First-principles data

Compound	Space group	Case	Theory	Result	measured
beta-Sn3N4	P63/m	-	PET-MAD-S 1.6 (machine-learned potential)	arithmetic mean of the Voigt and Reuss shear moduli 33.81 GPa; polycrystalline Young's modulus (Hill) 92.46 GPa; elastic stiffness c11 150.4 GPa; elastic stiffness c12 106.0 GPa; elastic stiffness c13 71.44 GPa; elastic stiffness c33 257.3 GPa	Sn3N4 (γ, spinel, Fd-3m): shear modulus 64 GPa (nanoindentation)
Hf3MoNb2N6	P-3m1, trigonal	-	MACE-MPA-0 (machine-learned potential)	arithmetic mean of the Voigt and Reuss shear moduli 95.32 GPa; polycrystalline Young's modulus (Hill) 255.2 GPa; elastic stiffness c11 399.4 GPa; elastic stiffness c12 201.2 GPa; elastic stiffness c13 214.2 GPa; elastic stiffness c33 322.7 GPa	-
YPb2NbO6	Amm2, orthorhombic	-	MACE-MPA-0 (machine-learned potential)	arithmetic mean of the Voigt and Reuss shear moduli 19.61 GPa; polycrystalline Young's modulus (Hill) 53.67 GPa; VRH Poisson's ratio 0.368; vL (polycrystal) 3.671 km s⁻¹; transverse elastic wave velocity in the polycrystal 1.676 km s⁻¹; elastic Debye temperature θD 221.1 K	-
In4B2As3Sb3	C2, monoclinic	-	MACE-MPA-0 (machine-learned potential)	arithmetic mean of the Voigt and Reuss shear moduli 18.95 GPa; polycrystalline Young's modulus (Hill) 50.78 GPa; VRH Poisson's ratio 0.340; empirically predicted hardness HV 2.861 GPa; vL (polycrystal) 3.704 km s⁻¹; transverse elastic wave velocity in the polycrystal 1.824 km s⁻¹	-
sphalerite (zinc sulphide)	-	-	PET-OMat-S (machine-learned potential)	arithmetic mean of the Voigt and Reuss shear moduli 33.59 GPa; polycrystalline Young's modulus (Hill) 86.77 GPa; elastic stiffness c11 97.06 GPa; elastic stiffness c12 55.66 GPa; elastic stiffness c44 46.46 GPa; VRH Poisson's ratio 0.292	shear modulus 32.3 GPa (sphalerite, isotropic polycrystal average), Young's modulus 74.5 GPa (Cleartran), C11 102 GPa (sphalerite, single crystal, 298 K), C12 65 GPa (cubic, single crystal), C44 44.83 GPa (zinc blende), Poisson's ratio 0.28 (Cleartran)
Al2NP	P-4m2	on the lattice of Ga2NP	PBEsol	arithmetic mean of the Voigt and Reuss shear moduli 60.23 GPa; polycrystalline Young's modulus (Hill) 151.8 GPa; elastic stiffness c11 180.5 GPa; elastic stiffness c12 57.37 GPa; elastic stiffness c13 81.98 GPa; elastic stiffness c33 145.3 GPa	-
MnPtNi6	P4/mmm, tetragonal	-	PET-OMat-S (machine-learned potential)	arithmetic mean of the Voigt and Reuss shear moduli 82.49 GPa; polycrystalline Young's modulus (Hill) 215.2 GPa; elastic stiffness c11 328.3 GPa; elastic stiffness c12 85.83 GPa; elastic stiffness c13 146.7 GPa; elastic stiffness c33 238.3 GPa	-
ordered ScGa0.5Al0.5O3	R3, rhombohedral	-	MACE-MPA-0 (machine-learned potential)	arithmetic mean of the Voigt and Reuss shear moduli 84.42 GPa; polycrystalline Young's modulus (Hill) 220.1 GPa; elastic stiffness c11 322.0 GPa; elastic stiffness c12 149.7 GPa; elastic stiffness c13 110.4 GPa; elastic stiffness c33 300.7 GPa	-
Li2TlPb	Fm-3m, cubic	-	PBEsol	arithmetic mean of the Voigt and Reuss shear moduli 13.60 GPa; polycrystalline Young's modulus (Hill) 36.01 GPa; elastic stiffness c11 43.63 GPa; elastic stiffness c12 29.39 GPa; elastic stiffness c44 20.93 GPa; VRH Poisson's ratio 0.324	-
SnSiGe2O8	C2/c	-	rigid-ion Morse (force field)	arithmetic mean of the Voigt and Reuss shear moduli 143.7 GPa; polycrystalline Young's modulus (Hill) 366.3 GPa; maximum zone-centre vibrational frequency of the computational cell 957.5 cm^-1; ΔE relative to the P-1 configuration 0.333 meV atom⁻¹; VRH Poisson's ratio 0.275; vL (polycrystal) 8.800 km s⁻¹	-
MnFe2PtNi8	P4mm, tetragonal	-	PET-OMat-S (machine-learned potential)	arithmetic mean of the Voigt and Reuss shear moduli 94.36 GPa; polycrystalline Young's modulus (Hill) 226.5 GPa; elastic stiffness c11 198.6 GPa; elastic stiffness c12 81.81 GPa; elastic stiffness c13 91.88 GPa; elastic stiffness c33 207.0 GPa	-
ordered Ga0.75Al0.25N	P3m1, trigonal	-	PBE	arithmetic mean of the Voigt and Reuss shear moduli 108.2 GPa; polycrystalline Young's modulus (Hill) 269.7 GPa; elastic stiffness c11 335.8 GPa; elastic stiffness c12 115.5 GPa; elastic stiffness c13 82.25 GPa	-
In5GaN6	Pmm2	-	GFN1-xTB (tight binding)	arithmetic mean of the Voigt and Reuss shear moduli 33.67 GPa; polycrystalline Young's modulus (Hill) 88.57 GPa; VRH Poisson's ratio 0.315; empirically predicted hardness HV 5.084 GPa; vL (polycrystal) 4.520 km s⁻¹; transverse elastic wave velocity in the polycrystal 2.348 km s⁻¹	-
ordered In0.2Ga0.4Al0.4P	R3m, rhombohedral	-	PET-MAD-S 1.6 (machine-learned potential)	arithmetic mean of the Voigt and Reuss shear moduli 43.61 GPa; polycrystalline Young's modulus (Hill) 109.8 GPa; elastic stiffness c11 140.8 GPa; elastic stiffness c12 46.30 GPa; elastic stiffness c13 37.68 GPa; elastic stiffness c33 159.1 GPa	-
cinnabar-type mercury telluride	-	-	PET-MAD-S 1.6+D3(BJ) (machine-learned potential)	arithmetic mean of the Voigt and Reuss shear moduli 12.69 GPa; polycrystalline Young's modulus (Hill) 31.81 GPa; elastic stiffness c11 34.23 GPa; elastic stiffness c12 7.36 GPa; elastic stiffness c13 18.41 GPa; elastic stiffness c33 44.69 GPa	HgTe (F-43m): shear modulus 14.6 GPa (290 K, Hill average from single-crystal stiffnesses), Young's modulus 39.4 GPa (290 K, Hill average from single-crystal stiffnesses)
MnFeCo3Ni3	P-4m2	-	PET-OMat-S (machine-learned potential)	arithmetic mean of the Voigt and Reuss shear moduli 81.46 GPa; polycrystalline Young's modulus (Hill) 210.4 GPa; elastic stiffness c11 223.3 GPa; elastic stiffness c12 127.1 GPa; elastic stiffness c13 147.6 GPa; elastic stiffness c33 225.0 GPa	-